{"compound": "tetragonal Cu2ZnAlS4", "space_group": "I-42m", "method": "r2SCAN", "elastic constant C11 [GPa]": 105, "elastic constant C12 [GPa]": 75.4, "elastic constant C13 [GPa]": 69.7, "elastic constant C33 [GPa]": 113, "elastic constant C44 [GPa]": 44.2, "elastic constant C66 [GPa]": 40.5}
{"compound": "BaCa3Al8", "space_group": "P3m1", "method": "r2SCAN", "hyperbolic bandwidth [eV]": 0.00, "average interband ε₂ between 800 and 2500 nm": 46}
{"compound": "rhombohedral RbLi2YBr6", "space_group": "R3", "method": "r2SCAN+rVV10 shifted to the HSE06 gap", "long-wavelength limit of the optical refractive index n∞": 1.79, "electronic contribution to the dielectric constant": 3.21, "n at 589 nm": 1.83, "birefringence Δn at long wavelengths": 0.003, "optical anisotropy Δn (589 nm)": 0.003, "Abbe number": 32}
{"compound": "monoclinic Co(HSeO3)2·2H2O", "space_group": "P2_1/c", "method": "r2SCAN+U+rVV10", "local magnetic moment on Co [μ_B]": 2.62}